Simulation summary

MgZnTi$_2$O$_6$ (space group R3) by Hartree-Fock => mixing energy relative to ZnTiO$_3$ and MgTiO$_3$ in the R-3 structure -0.403 meV per atom